First-principles data

| crystal | space group | method | mean electron effective mass [electron masses] |
|---|---|---|---|
| Li2CaSiSTe3 | Cm, #8 | HSE06 hybrid DFT | 0.38 |